Simulation summary

| Crystal | Space group | System | Method | Remark | Result |
|---|---|---|---|---|---|
| TaC (tantalum(IV) carbide) | I4/mmm, #139 | neutral point defect N_i, 32-atom simulation cell, -1.6% equibiaxial strain parallel to (001) | GGA-PBEsol | - | density of states within about 0.4 eV of the Fermi energy 0.280 states/eV per atom |
| Ag7Sn | Fm-3m | - | mBEEF | doubtful | density of states within about 0.4 eV of the Fermi energy 0.276 states/eV per atom |
| Ti2Zr3Sb3 | P63/mcm, #193 | point defect W_Ti, site fraction 1/8 | r2SCAN+rVV10 | - | density of states within about 0.4 eV of the Fermi energy 0.821 states/eV per atom |
| B2 AlPd | - | point defect Fe_Pd, site fraction 1/16 | HSE | - | density of states within about 0.4 eV of the Fermi energy 0.291 states/eV per atom; spin polarisation in the vicinity of the Fermi level -3.05 %; total spin moment per cell 2.494 μB; largest local spin magnetic moment μ_spin 2.396 μB |
| Pd3Te2 | R32, #155 | neutral point defect V_Pd, simulation box of 35 atoms | r²SCAN | - | density of states within about 0.4 eV of the Fermi energy 0.399 states/eV per atom |
| BiBa4Se2 | I41/amd, #141 | point defect S_Se, site fraction 1/8 | vdW-DF2 | - | density of states within about 0.4 eV of the Fermi energy 0.681 states/eV per atom |
| Mg14YSn | Amm2 | neutral Mg vacancy (site 4 of 7), 32-atom cell | HSE | - | density of states within about 0.4 eV of the Fermi energy 0.385 states/eV per atom |
| Ni8RhTa2 | P-1, #2 | - | BLYP | doubtful: the average over energy may be far from the value at the Fermi level itself, and can even change the other way | density of states within about 0.4 eV of the Fermi energy 0.993 states/eV per atom |
| Ag2AuCa4 | R-3m, #166 | point defect Cu_Ag, site fraction 1/8 | r²SCAN | - | density of states within about 0.4 eV of the Fermi energy 0.655 states/eV per atom |
| Ta2Se | P4/nmm | - | r2SCAN+D3(BJ) | - | density of states within about 0.4 eV of the Fermi energy 0.555 states/eV per atom |
| AuPd2Mn | P4/mmm, #123 | - | r²SCAN | - | density of states within about 0.4 eV of the Fermi energy 0.411 states/eV per atom; spin polarisation in the vicinity of the Fermi level -8.22 %; largest local spin magnetic moment μ_spin 4.313 μB |
| Hf3Zr3FeSn2 | P-62m | - | HSE | - | density of states within about 0.4 eV of the Fermi energy 0.638 states/eV per atom; ΔH_mix relative to Zr6FeSn2 (P-62m) and Hf6FeSn2 (P-62m) 29.42 meV atom⁻¹ |
| ordered Ta0.75Nb0.25W2 | P3m1, #156 | point defect Zr_Ta (next to 3 Nb and 5 W), site fraction 1/12 | vdW-DF3-opt1 | - | density of states within about 0.4 eV of the Fermi energy 0.521 states/eV per atom |
| Ni (nickel) | R-3m, #166 | neutral point defect Ni_i, simulation box of 27 atoms | HSE | doubtful: the run may have ended in a false, metastable or unconverged electronic or spin state | density of states within about 0.4 eV of the Fermi energy 0.276 states/eV per atom; spin polarisation in the vicinity of the Fermi level -36.53 %; total spin moment per cell 24.35 μB; largest local spin magnetic moment μ_spin 1.096 μB |
| Ni3Au2CuSn6 | P-3m1 | neutral Cu-on-Sn antisite (site 2 of 3), 36-atom cell | r²SCAN | - | density of states within about 0.4 eV of the Fermi energy 0.438 states/eV per atom |
| MgCa3N | Pm-3m, #221 | - | GGA-PBEsol | - | density of states within about 0.4 eV of the Fermi energy 0.688 states/eV per atom |
| Al3PdRh2 | P4/mmm, #123 | point defect Hg_Al (8-fold site), 8.33% Hg substitution | MS-PBEl | - | density of states within about 0.4 eV of the Fermi energy 0.358 states/eV per atom |
| Al2ScSi2 | P-3m1, #164 | - | BEEF-vdW | - | density of states within about 0.4 eV of the Fermi energy 0.341 states/eV per atom |
| Mn2AgSnSe4 | I-42m | - | GGA-PBEsol | - | density of states within about 0.4 eV of the Fermi energy 0.333 states/eV per atom; largest local spin magnetic moment μ_spin 3.890 μB |
| AlZr2Si2 | P-1, #2 | - | GGA-PBEsol | - | density of states within about 0.4 eV of the Fermi energy 0.436 states/eV per atom |
| AlRuZr | P31m, #157 | neutral point defect V_Al, simulation box of 27 atoms | GGA-PBEsol | - | density of states within about 0.4 eV of the Fermi energy 0.683 states/eV per atom |
| Ca2MnPd7P3 | I-4m2 | neutral Pd vacancy (site 1 of 4), 26-atom cell | r²SCAN | - | density of states within about 0.4 eV of the Fermi energy 0.408 states/eV per atom; spin polarisation in the vicinity of the Fermi level 2.85 %; total spin moment per cell 9.301 μB; largest local spin magnetic moment μ_spin 4.242 μB |
| In4BaGe2 | P42/mnm, #136 | point defect Sn_Ge, site fraction 1/8 | r²SCAN | - | density of states within about 0.4 eV of the Fermi energy 0.446 states/eV per atom |
| Ga8Ni4Ca | C2/m, #12 | point defect Ge_Ga (site 3 of 4), site fraction 1/16 | HISS | - | density of states within about 0.4 eV of the Fermi energy 0.241 states/eV per atom |
| ScFeSi | P4/nmm | neutral Sc vacancy, 24-atom cell | r²SCAN | - | density of states within about 0.4 eV of the Fermi energy 0.677 states/eV per atom |
| SrBa4B3N6 | Im-3m, #229 | point defect Cs_Ba, site fraction 1/8 | DFT-LDA | - | density of states within about 0.4 eV of the Fermi energy 0.390 states/eV per atom |
| Cr4Lu3LaC2Si4 | Amm2, #38 | - | r²SCAN | - | density of states within about 0.4 eV of the Fermi energy 0.686 states/eV per atom; ΔH_mix relative to La2Cr2CSi2 (I4/mmm) and Lu2Cr2CSi2 (I4/mmm) 34.70 meV atom⁻¹ |
| SnHfS2 | R-3m, #166 | - | r²SCAN | - | density of states within about 0.4 eV of the Fermi energy 0.421 states/eV per atom |
| BaZn3Ga | I4mm | - | r2SCAN+SOC | - | density of states within about 0.4 eV of the Fermi energy 0.519 states/eV per atom |
| AlGa4Pd | I4/mcm, #140 | - | GGA-PBEsol | doubtful | density of states within about 0.4 eV of the Fermi energy 0.263 states/eV per atom |
| TaCu2Al | P4/mmm | - | GGA-PBEsol | - | density of states within about 0.4 eV of the Fermi energy 0.509 states/eV per atom |
| Pb2RuScO6 | P21/c, #14 | neutral point defect Sc_Pb, simulation box of 40 atoms | r²SCAN | not the ground state | density of states within about 0.4 eV of the Fermi energy 0.181 states/eV per atom; spin polarisation in the vicinity of the Fermi level -95.26 %; total spin moment per cell 11 μB; largest local spin magnetic moment μ_spin 1.836 μB |